Computed values

InPt₂Co₁₅Ag₁₅SbO₃₈ (space group P3)
functional: r2SCAN+U+rVV10
ρ: 7.69 g/cm^3
E_hull (compound itself excluded from the hull): 58 meV per atom

TlLaO(CO3) (space group P-6m2)
functional: DFT-PBEsol
ρ: 6.28 g/cm^3
E_hull (compound itself excluded from the hull): 80 meV per atom

AlZn₂AgTe₄ (space group Pmn2₁)
functional: DFT-r2SCAN
ρ: 5.43 g/cm^3
E_hull (compound itself excluded from the hull): 8 meV per atom
cohesive energy per atom: 2.81 eV atom⁻¹

Nb₅Ge₃B (space group P6₃/mcm)
functional: DFT-r2SCAN
ρ: 8.33 g/cm^3
E_hull (compound itself excluded from the hull): -9 meV per atom
cohesive energy per atom: 6.19 eV atom⁻¹
total DOS at the Fermi energy: 0.49 per eV per atom

NbHf₂LaN₄ (space group P2₁/m)
functional: DFT-r2SCAN
ρ: 10.52 g/cm^3
E_hull (compound itself excluded from the hull): 53 meV per atom
cohesive energy per atom: 6.95 eV atom⁻¹
total DOS at the Fermi energy: 0.29 per eV per atom

CuTmO₂ (space group P6₃/mmc)
functional: DFT-r2SCAN
ρ: 7.55 g/cm^3
E_hull (compound itself excluded from the hull): 25 meV per atom

Mo₆O₁₇ (space group P-3m1)
functional: r2SCAN+rVV10
ρ: 4.27 g/cm^3
E_hull (compound itself excluded from the hull): 21 meV per atom
cohesive energy per atom: 5.76 eV atom⁻¹
total DOS at the Fermi energy: 0.13 per eV per atom

Zn₈Cd₇GdGeTe₇Se₈ (space group R3m)
functional: r2SCAN+rVV10
ρ: 5.64 g/cm^3
E_hull (compound itself excluded from the hull): 114 meV per atom
cohesive energy per atom: 2.82 eV atom⁻¹